Simulation summary

Within r²SCAN, Y8CuGa2 in C2/m, No. 12 is found to have a net spin moment of 0.00 μB/atom.
Y2ScAg in P4mm was studied in r²SCAN, where its mean Y Bader volume equals 26.8 Å3, its mean Sc Bader volume equals 19.9 Å3 and its mean Ag Bader volume equals 31.7 Å3.
Within r2SCAN+rVV10, Cs3AuS2 in R-3c, No. 167 is found to have a V_zz at the Au nucleus of -60.8 ×10²¹ V/m² and an EFG asymmetry (Au) of 0.00.
MoRhPt in I4mm, No. 107 was studied in r²SCAN, where its V_zz at the Mo nucleus equals -0.39 ×10²¹ V/m², its Mo NQCC (absolute value) equals 0.209 MHz and its highest nuclear quadrupole resonance frequency of molybdenum equals 0.063 MHz.
Si incorporated on the vanadium sublattice in aluminum vanadate (AlVO4) in C2/m, No. 12 (Δμ at the growth limit of lowest defect ΔH_f) was studied in r2SCAN with HSE06 band edges (remark: further charges may be stable), where its defect formation enthalpy with the Fermi energy at midgap equals 2.42 eV.
Within r²SCAN, NiAu4 in C2/m, No. 12 is found to have a formation energy relative to the convex hull of 61 meV per atom, an E_coh of 3.61 eV atom⁻¹, a N(E_F) of 0.39 per eV per atom, a Sommerfeld parameter γ from the bare DOS at E_F of 4.65 mJ/(mol K²) and a ρ of 17.28 g/cm³.
PtTe2 in P63mc was studied in r2SCAN+rVV10, where its V_zz at the Pt nucleus equals 8.79 ×10²¹ V/m² and its EFG asymmetry (Pt) equals 0.00.
Within r²SCAN, Fe3NiIr2 in Cmmm, No. 65 is found to have an Ir NQCC (absolute value) of 150 MHz and a highest nuclear quadrupole resonance frequency of iridium of 75.3 MHz.
Electrons in Nb2Co2GaBi in I-42d was studied in HSE06 with spin–orbit coupling, where its Seebeck coefficient S at T = 600 K and doping concentration 1e+18 cm⁻³ equals -683 μV K⁻¹, its Seebeck coefficient S at T = 600 K and doping concentration 1e+19 cm⁻³ equals -485 μV K⁻¹, its Seebeck coefficient S at T = 600 K and doping concentration 1e+20 cm⁻³ equals -290 μV K⁻¹ and its Seebeck coefficient S at T = 600 K and doping concentration 1e+21 cm⁻³ equals -119 μV K⁻¹.
Within r2SCAN with HSE06 band edges, Cl on O's site in In6TeO12 in R-3 (site 18f at 0.02 0.22 0.4, in the growth that favours it most) is found to have an energy of formation for net charge +1 with the electron chemical potential at the VBM of -0.18 eV.
Within r²SCAN, UMo13P9 in P-6m2, No. 187 is found to have a real part of the relative permittivity at 633 nm of 0.50.
Within r2SCAN+U+rVV10, FeO3 in C2/m is found to have a mean Fe Bader volume of 7.6 Å3 and a mean O Bader volume of 14.1 Å3.
Within r2SCAN with HSE06 band edges, Sb incorporated on the Sn sublattice in SrSn(PO4)2 in C2/c, No. 15 (Δμ at the growth limit of lowest defect ΔH_f) is found to have an energy of formation for net charge 0 with the electron chemical potential at the VBM of 1.16 eV.
Within r2SCAN+rVV10, AgHg2AlTe4 in I-42m, No. 121 is found to have a V_zz at the Hg nucleus of -1.91 ×10²¹ V/m², an EFG asymmetry (Hg) of 0.00, a Hg NQCC (absolute value) of 17.8 MHz and a highest nuclear quadrupole resonance frequency of mercury of 8.92 MHz.
ordered CaAs0.5P0.5 in R3m, No. 160 was studied in r2SCAN+rVV10 shifted to the HSE06 gap, where its α at 589 nm (direct transitions only) equals 7.8 per μm.
Within r²SCAN, Sc2HfAuN in P4/mmm is found to have a V_zz at the Hf nucleus of -31.9 ×10²¹ V/m².
Within r2SCAN+rVV10, Tm(OH)2Cl in P21/m (at 300 K) is found to have a four-phonon percentage of the total scattering rate of heat-carrying phonons of 8 and a percentage contribution of tunneling to thermal conductivity of 3.
Within r²SCAN, the 197Au Mössbauer effect in La3Au2Ge4 in C2/m, No. 12 is found to have an electric quadrupole splitting at the gold nucleus of 3.07 mm/s, a V_zz at the Au nucleus of 28.9 ×10²¹ V/m² and an EFG asymmetry (Au) of 0.11.
MgCrO3 in P-1 was studied in r2SCAN with spin–orbit coupling, where its magnetocrystalline anisotropy constant equals 0.073 MJ/m³ and its magnetic anisotropy energy (MAE) equals 0.022 meV per magnetic atom.
Within r2SCAN with spin–orbit coupling, Mg2AlCr3S8 in R-3m, No. 166 is found to have an orbital magnetic moment of chromium with spins along c of -0.016 Bohr magnetons and an orbital moment per Cr atom (M ∥ a) of -0.016 Bohr magnetons.
Within r2SCAN with spin–orbit coupling, VRhSb in F-43m, No. 216 is found to have an orbital magnetic moment of antimony with spins along c of 0.004 Bohr magnetons and an orbital moment per Sb atom (M ∥ a) of 0.002 Bohr magnetons.
A vacancy on the Si sublattice in ordered Ba1.5Ca0.5Si in Ibam, No. 72 was studied in HSE (remark: further charges may be stable), where its (+1/+2) thermodynamic transition level above the valence band edge equals 0.18 eV and its (+1/+2) thermodynamic transition level below the conduction band edge equals 0.16 eV.
Within r2SCAN+rVV10, GeAsS in Pnna, No. 52 is found to have an rms displacement u_rms of Ge along [100] at T = 298 K of 0.093 Å, an rms displacement of Ge along the b axis at 298 K of 0.093 Å, a root mean square atomic displacement (Ge, ∥ c, 298 K) of 0.131 Å, an rms displacement u_rms of As along [100] at T = 298 K of 0.102 Å, an rms displacement of As along the b axis at 298 K of 0.103 Å and a root mean square atomic displacement (As, ∥ c, 298 K) of 0.121 Å.
Within r2SCAN+rVV10 with HSE06 band edges, the InSe(0001) (P-6m2)/matlockite-type PbBrF(001) heterojunction (remark: this method missed its lab check) is found to have a CBO (InSe − PbBrF) of -0.17 eV.